First-principles data

Calculations on an O atom (bonded to 1 In and 3 Ga; 3.65 Å from the defect) at an O vacancy holding one H (charge +1; as H on metal; the missing O was bonded to 3 In and 1 Zn; nearest metals In at 2.1 Å, In at 2.1 Å, In at 2.5 Å, Zn at 2.7 Å and Ga at 3.1 Å) in amorphous InGaZnO4 (cooled at 3 K/ps) with HSE06 on r2SCAN geometries (remark: such values missed their lab check; a learned potential made the glass) yield a ¹⁷O quadrupole coupling C_Q (eQV_zz/h) of -2.87 MHz.